Computed values

- Cl substituting for Rh at the Σ3 (111)[1-10] symmetric tilt grain boundary in RhAl with the CsCl structure, 1 solute atom per 0.61 nm²: RPBE (remark: not checked against measurements) solute segregation energy to the energetically preferred site from a substitutional site in bulk RhAl (negative if bound) -1.95 eV
- phosphorus substituted for aluminum at the coincidence interface of RhAl(110) and oxygen-terminated alpha-quartz SiO₂(0001), one solute atom per 1.25 nm², with SiO₂ strained 0.9% and -1.1% to fit a 10:6 surface-cell match at 0° rotation: r²SCAN (remark: not checked against measurements; an idealized interface, with no sites tried inside the SiO2; the partner has distorted) solute segregation energy to the energetically preferred site from a substitutional site in bulk RhAl (negative if bound) -1.84 eV